MACE-MPA-0 (machine-learned potential) predicts that WCoCu$_4$ (space group F$\bar{4}$3m) has a longitudinal speed of sound in a polycrystal of 5.121 km/s, a transverse speed of sound in a polycrystal of 2.531 km/s and an elastic Debye temperature of 370.1 K.

PBEsol gives AcInOSe$_2$ (space group P4/nmm) (in the AcInOS$_2$ lattice) (remark: doubtful: the gap is so narrow that the bands may be inverted) an electron effective mass of 0.88 electron masses.

r2SCAN+SOC predicts that ordered BaSi$_{0.25}$Ge$_{0.75}$ (space group Cm) (+1.6% uniaxial strain parallel to [010]) has a calculated band gap of 0.00 eV.

HSE06+D3(BJ) predicts that C$_2$H$_2$N$_2$S$_2$ (space group Pbca) has a calculated smallest direct gap of 3.877 eV.

HSE06 predicts that FeCu$_3$Ni$_3$ (space group I4mm) (remark: doubtful: it relaxed to a cell whose proportions differ from the given one's by over 8%) has a volume of 12.0 Å³ per atom.

HSE06 predicts that ilmenite-type CaSnO$_3$ (-3% isotropic strain within the (0001) plane) has a calculated smallest direct gap of 5.440 eV, an energy relative to the unstrained cell of 25.13 meV/atom and a mean in-plane stress, positive in tension of -9.986 GPa.

PBEsol predicts that Ir$_2$CoAl$_4$ (space group P4/mmm) has a volume of 14.2 Å³ per atom.

PET-OMat-S (machine-learned potential) gives Cs$_2$CdPH (space group P2$_1$/m) a volume of 34.4 Å³ per atom.

LDA gives Ca$_2$TeF$_2$ (space group P$\bar{3}$m1) (-1.5% biaxial strain parallel to (11$\bar{2}$0), zero out-of-plane strain) a calculated band gap of 1.39 eV.

LDA predicts that Ti$_2$GaN (space group R$\bar{3}$m) has a density of states within about 0.2 eV of the Fermi level of 0.413 states/eV per atom and a mean Fermi velocity of 3.191 10⁵ m/s.

HSE06 gives AlB$_4$N$_5$ (space group I$\bar{4}$) (-1.5% uniaxial strain parallel to [001]) a mean transverse strain of 0.381 %.

LDA gives Sc$_2$MnCdC (space group P4/mmm) (remark: not the ground state; doubtful) a volume of 15.0 Å³ per atom.

r2SCAN-L predicts that SmAg2Ge2 (space group I4/mmm) has a density of states within about 0.2 eV of the Fermi level of 1.241 states/eV per atom, a spin polarisation near the Fermi level of 77.94 % and a largest spin moment on one atom of 5.374 μB.

rMS-RPBEl gives La$_2$CoNiCu$_2$Si$_4$ (space group P4mm) a volume of 16.4 Å³ per atom.

OFR2 predicts that MnAu2Ga (space group Fm-3m) has a formation energy of -0.12 eV per atom.

rSCAN predicts that CsRbAgBi (space group P2$_1$/m) has a calculated smallest direct gap of 1.065 eV.

r2SCAN+D3(BJ) predicts that C$_4$F$_4$S$_3$ (space group P$\bar{1}$) has a shear modulus (Hill average) of 3.92 GPa, a Young's modulus (Hill average) of 10.31 GPa and a Poisson's ratio (Hill average) of 0.316.

AM05 predicts that RuPdAs (space group F-43m) has a density of states within about 0.2 eV of the Fermi level of 0.444 states/eV per atom and a mean Fermi velocity of 6.465 10⁵ m/s.

PBEsol gives NbCo$_2$B$_4$ (space group Immm) a lowest optical phonon at the zone centre (negative if imaginary) of 198.4 cm⁻¹.

PET-OMAD-S (machine-learned potential) predicts that CaMg5Ga2 (space group Immm) has a shear modulus (Hill average) of 20.89 GPa, a Young's modulus (Hill average) of 53.16 GPa, a Poisson's ratio (Hill average) of 0.273, a longitudinal speed of sound in a polycrystal of 4.930 km/s, a transverse speed of sound in a polycrystal of 2.756 km/s and an elastic Debye temperature of 322.5 K.

LDA predicts that MgTiN$_2$ (space group I$\bar{4}$2d) has a formation energy of -1.52 eV per atom.

HSEsol predicts that Ba2CaScTi2O9 (space group P-3m1) has a density of states within about 0.4 eV of the Fermi level of 0.371 states/eV per atom.

MACE-MPA-0 (machine-learned potential) predicts that Sr$_2$TcO$_4$ (space group I4/mmm) has a formation energy of -2.42 eV per atom.

TASK predicts that La$_2$Te$_2$S (space group R$\bar{3}$m) (-3% isotropic strain within the (0001) plane) has an electron effective mass of 0.56 electron masses.

r2SCAN gives ordered CdS$_{0.5}$Se$_{0.25}$Te$_{0.25}$ (space group P3m1) (-2% uniaxial strain parallel to [0001]) an energy relative to the unstrained cell of 2.230 meV/atom and a uniaxial stress, positive in tension of -1.116 GPa.

PBEsol predicts that Mn$_3$Pt$_5$ (space group P2/m) (-0.5% isotropic strain within the (001) plane) has a volume of 14.1 Å³ per atom.

rev-vdW-DF2 predicts that TiCoPtAl (space group I$\bar{4}$m2) (remark: doubtful: it includes the strain energy of another functional's geometry) has a formation energy of -0.79 eV per atom.

HSE06 predicts that RbKAuP (space group P2$_1$/m) has a mean distance from the Au site to its 2 nearest neighbours of 2.401 Å.

OFR2 predicts that Sr$_2$OTe (space group P4/nmm) has a volume of 26.5 Å³ per atom.

GW (G₀W₀@r2SCAN) predicts that ordered Mg$_{0.5}$Zn$_{0.5}$Co$_2$S$_4$ (space group F$\bar{4}$3m) (-1% isotropic strain within the (111) plane) (remark: doubtful: the k-points may have missed a band edge, or a crossing of bands) has a calculated band gap of 1.44 eV.

r2SCAN gives SnTi$_3$C$_2$Se$_2$ (space group P3m1) (at p = 4 GPa) a density of states within about 0.2 eV of the Fermi level of 0.373 states/eV per atom.

EAM (force field) gives TiW8 (space group I4/mmm) a volume of 16.0 Å³ per atom.